1. SrTiO3 [P4mm, no. 99]: PBE theoretical electronic band gap 1.84 eV; vs experiment: SrTiO3 (Pm-3m): band gap 3.2 eV (bulk)
2. Ga4Al2N3P3 [P3m1, no. 156]: PET-OMat-S (machine-learned potential) bulk modulus B 106 GPa
3. Mn2Fe3 [Fmmm], (001) surface, 9.9 Å film: r2SCAN work function Φ 5.02 eV
4. GaSe, Va(Se)⁰ in a sheet, 36-atom supercell: HSE06 (remark: doubtful) electron affinity χ 4.51 eV
5. Sb2Se3 [Pnma, no. 62], free-standing 2D crystal, number of layers: 1: HSE06@PBE theoretical direct band gap 1.381 eV; vs experiment: bulk Sb2Se3 (orthorhombic, Pnma): smallest direct gap 1.17 eV (298 K)
6. InSbSTe2 [R3m, no. 160], free-standing 2D crystal, number of layers: 1: HSEsol (remark: doubtful) electron affinity χ 5.20 eV
7. SrBiTe2F, free-standing 2D crystal: PBEsol (remark: doubtful: the k-mesh, or the interpolation on it, may be too coarse) theoretical largest gap near EF 0.721 eV, theoretical E_gap (HOMO-LUMO) 0.721 eV
8. La3ScGe3 [P-6m2, no. 187], (11-20) slab, 11.7 Å thick film: PBE surface energy γ 0.91 J m-2